First-principles data

| formula | space group | system | method | remark | result |
|---|---|---|---|---|---|
| perovskite KNbO3 | - | (111) film at +2% biaxial strain, space group Cm | G0W0@PBEsol on r2SCAN+rVV10 geometries | not checked against measurements | theoretical band gap 4.11 eV |
| orthorhombic PtSi | Pnma, No. 62 | (001) slab, MnP-type structure, axes b < a < c, 17.9 Å slab, cut between atomic planes 0.98 Å apart, with Si outermost on both sides, reconstructed in a cell of 5.61 × 7.22 Å, on one of the slab's two faces, for the Pt atom 1.01 Å below the outermost atom | r2SCAN meta-GGA | in r2SCAN the structure is unstable, or nearly so, even before it's strained | Bader charge (the lower of its 2 distinct values) -1.22 e; Bader charge (the higher of its 2 distinct values) -1.21 e; shortest Pt-Si distance (the lower of its 2 distinct values) 2.38 Å; shortest Pt-Si distance (the higher of its 2 distinct values) 2.381 Å |
| α-Al2O3 | R-3c | As on O's site, net spin 0 μB at charge +3 and 1 μB at charge +2, in a metastable form at charge +3 | HSE06 hybrid DFT | it has rearranged away from the named sites; one charge is never the lowest (negative U) | transition level above valence band (+3/+2) 2.98 eV; transition level below conduction band (+3/+2) 5.13 eV |
| pair of neutral Re and Os atoms in vacuum | - | screened-to-unscreened ratio of the internuclear potential, for the lowest state found | scalar-relativistic r2SCAN | not checked against measurements | screening function (1 Å apart) 0.00346 |
| gas-phase dissociative ionization e⁻ + Te(NH2)(OtBu) → Te(NH2)⁺ + OtBu + 2 e⁻ | - | - | PBE0-D3(BJ)//ωB97X-D3(BJ) | not checked against measurements; a ground state's spin is unsure | thermochemical threshold energy at 0 K 10.37 eV |
| InGaZnO₄ quenched into the amorphous state at 3 K ps⁻¹ | - | Ga atom (neighbours O at 1.85, 1.92 and 1.94 Å; nearest metal Ga at 2.99 Å; 3.69 Å from the defect) with the most spin in its sphere at an O vacancy holding one H (charge 0; as H on metal; the missing O was bonded to 1 In and 2 Ga; nearest metals Ga at 1.8 Å, Ga at 2.2 Å, In at 2.4 Å, In at 3.2 Å and In at 3.7 Å) | r2SCAN meta-GGA | not checked against measurements; a learned potential made the glass; it may ionize in a larger cell; this method's Ga and In couplings were 30 to 70% too small in two measured radicals; the isotropic part lacks core polarization; this form is never the stable one in HSE06 | isotropic ⁶⁹Ga hyperfine coupling 3831 MHz; principal ⁶⁹Ga hyperfine value (smallest in size) 3768 MHz; principal ⁶⁹Ga hyperfine value (middle in size) 3770 MHz; principal ⁶⁹Ga hyperfine value (largest in size) 3954 MHz |
| gaseous Mn(hfac)2(H2O)2 | - | from the crystal with space group C2/c, Z = 2 per primitive cell, ordered model of the disordered structure | r2SCAN on an unrelaxed geometry taken from a crystal | - | energy of the S = 3/2 state relative to the S = 5/2 state 166 kJ/mol; energy of the S = 1/2 state relative to the S = 5/2 state 203 kJ/mol |
| single adatom of Co on Ta(110) with one quarter of its top-layer sites taken by Ti | - | - | DFT (PBEsol) | functionals disagree on its spin; the added element's arrangement is assumed | distance to the nearest Ta atom (at the easiest hop's saddle) 2.29 Å; height above the clean surface's outermost atom (at the easiest hop's saddle) 1.70 Å; Bader charge (at the easiest hop's saddle) -0.66 e; magnitude of its Hirshfeld spin moment (at the easiest hop's saddle) 0.00 μB |
| reactant complex of the gas-phase protolysis Pt(MeCp)(CH3)(OH)2 + H2O → Pt(MeCp)(OH)3 + CH4 | - | multiplicity: singlet | PW6B95-D3(BJ)//ωB97X-D3(BJ) | not checked against measurements | enthalpy at 298 K relative to the separated reactants -43.6 kJ/mol |
| SiO₂(101) (α-cristobalite, OSiMe3: 2.4 nm⁻², OH: 2.4 nm⁻²) | - | C atom (in C10H10Ni; bonded to H and 2 C, and to Si of the surface) of reacted NiCp2 (turned into C11H13Ni (with CH3 from the slab, on Si)), surface concentration Γ = 0.61 nm⁻² | HSE06 ΔSCF on r2SCAN+rVV10 geometries | not checked against measurements; one of several forms of this termination; other products may be lower | core-level C 1s binding-energy shift (relative to C bonded to 4 H in gaseous CH4) -2.24 eV |
| InAl3As4 | P-43m | Rh on Al's site, an ordered alloy | DD-RSH-CAM | - | distance from the Rh atom to its nearest neighbour, As (charge +1) 2.40 Å; displacement of the Rh atom from the lattice site (charge +1) 0.02 Å; distance from the Rh atom to its nearest neighbour, As (charge 0) 2.40 Å; displacement of the Rh atom from the lattice site (charge 0) 0.15 Å; distance from the Rh atom to its nearest neighbour, As (charge -1) 2.48 Å; displacement of the Rh atom from the lattice site (charge -1) 0.01 Å |
| gas-phase reaction SiH₂F₂ + SiH₄ ⟶ 2 SiH₃F | - | - | CCSD(T)//ωB97X-D3(BJ) | not checked against measurements | reaction enthalpy at 298 K 27.9 kJ/mol |
| GaN | - | complex formed by Be on the Ga site and B on the Ga site (Be(Ga)–B(Ga)), charge 0, Cs symmetry, local vibrational mode: the 3rd highest of 11 | r2SCAN meta-GGA | may lie within the host's longitudinal optical band | isotope shift of the harmonic wavenumber (¹⁰B in place of ¹¹B at the defect's B) 3.2 cm-1 |
| surface reaction (CH₃)₃CNH₂(ads) → CH₃C(CH₂)(CH₃)NH₂(ads) + H(ads) on Cp-covered Ir(111) (1.9 Cp nm⁻²) | - | simulation cell of 1.61 nm² in the surface plane | RPBE//rev-vdW-DF2 | the layer has a lower arrangement that the search missed; any barrier to entering the layer is left out | energy of the transition state relative to the gas-phase reactant 1.23 eV |
| clean β-Ga₂O₃ (010) surface | - | ordered monolayer of the sulfonic acid C18H38O3S (R-SO3H → RSO3* + H*, R = octadecyl, H* on a surface anion), 1-molecule cell, 1.46 molecules/nm² | rev-vdW-DF2 | this kind of calculation missed its lab check | monolayer thickness (from the uncoated surface's top atom to the molecules', not counting H) 8.1 Å |
| cubic FeAl | Pm3̄m, No. 221 | stretched along [100], otherwise unconstrained | DFT (PBEsol) | the same calculation in r2SCAN missed its lab check; in r2SCAN an instability sets in before the peak | ideal tensile strength (first peak of the true stress) 17.8 GPa |
| amorphous ternary oxide containing indium and zinc in a mole ratio of 2 to 1 | - | O atom (bonded to 2 In and 1 Zn; 3.02 Å from the defect) at interstitial H (charge -1; as H on metal; nearest metals Zn at 1.7 Å, In at 2.1 Å, In at 3.0 Å, Zn at 3.3 Å and In at 3.9 Å) | LAK on r2SCAN geometries | such values missed their lab check; a learned potential made the glass; usually not the lowest form at this charge | quadrupole coupling C_Q of ¹⁷O 4.91 MHz |
| orthorhombic antipolar HfO₂ (space group No. 61, Pbca) containing lanthanum on 6.25% and vanadium on 6.25% of its cation sites | - | fully relaxed, single Hf₂₈La₂V₂O₆₄ SQS | DFT (PBEsol) | not checked against measurements | energy relative to the polar Pca21 phase 2.7 meV per formula unit |
| Re_6 cluster on the clean distorted cubic TaN(100) surface | - | lowest-energy isomer identified, without surface reaction | DFT (PBEsol) | the same calculation in r2SCAN+rVV10 missed its lab check; rests on an intact structure that is metastable against reacting with the surface; a soft, vacancy-free slab, unlike the real crystal | binding energy per atom against isolated adatoms (positive if bound) 1.76 eV; energy to detach one atom as an isolated adatom 1.62 eV; energy per atom relative to the bulk metal 2.04 eV; binding energy per atom against free atoms (positive if bound) 6.74 eV; energy to split into adsorbed clusters of 4 and 2 atoms 2.86 eV; energy to split into adsorbed clusters of 3 and 3 atoms 3.44 eV |
| amorphous ternary oxide containing indium and zinc in a mole ratio of 1 to 2 | - | O atom (bonded to 2 In and 2 Zn; 3.77 Å from the defect) at interstitial H (charge +1; as a hydroxyl; nearest metals Zn at 2.4 Å, Zn at 2.5 Å, Zn at 2.6 Å, In at 2.7 Å and Zn at 3.0 Å) | r2SCAN meta-GGA | not checked against measurements; a learned potential made the glass; without the cell's charged background, about 0.2 eV higher per unit of positive charge; with the core hole its sign may differ | initial-state O 1s binding-energy shift (relative to its element's mean in the defect-free film) 0.36 eV; initial-state O 1s binding-energy shift (relative to the same atom without the defect) 0.03 eV |
| N on O's site near the interface of SiO2 on the polar faces of Al0.25Ga0.75N | - | 2.2 Å into the amorphous SiO2 from interface 1, the metal face, (0001), of Al0.25Ga0.75N against SiO2, at a site bonded to 2 Si, Fermi level at the VBM of Al0.25Ga0.75N, against N2 molecules and O2 molecules | HISS | one site in one model; not checked against measurements | formation energy (charge +1) 3.64 eV; formation energy (charge 0) 5.27 eV |
| Mo substituting for Al at the Σ3 (111)[1-10] symmetric tilt grain boundary in CsCl-type IrAl | - | one solute atom per 0.62 nm² | r2SCAN meta-GGA | not checked against measurements; the fracture surfaces are metastable | Rice-Wang change in the work of separation per solute atom (negative if embrittling) (solute at its most stable site on either fracture surface) 0.40 eV; change in the work of separation per area (solute at its most stable site on either fracture surface) 0.10 J/m²; free-surface segregation energy from a substitutional site in bulk IrAl (negative if bound) (solute at its most stable site on either fracture surface) -1.98 eV |
| hydroxylated m-HfO₂(1̄11) surface (OH coverage: 2.3 nm⁻² terminal, 2.3 nm⁻² bridging) | - | band of the Hf-O stretch of OH bonded to two Hf (one mode per cell) at the reacting site after the step O-MoF5* + H2O → O-MoF4(OH)* + HF (earlier: MoF6 binds at O-H and loses F as HF), lateral cell size 1.3 nm² | DFT (PBEsol) | not checked against measurements; other bonds also changed, which the equation doesn't show; the product may have lower forms; less sure, as it couples to atoms that were held; rough, from few k-points | infrared intensity (per cell, summed over both in-plane directions) 11 km/mol |
| reaction AlH(acac)* → AlH* + acac* on Al/Cu-terminated η2-CuAl(001) (axes b < c < a) | - | acac: acetylacetonate | r2SCAN+rVV10//rev-vdW-DF2 | the same calculation in rev-vdW-DF2 missed its lab check; a much lower path may exist; DFT didn't follow the whole path | activation barrier from the adsorbed reactant 1.77 eV |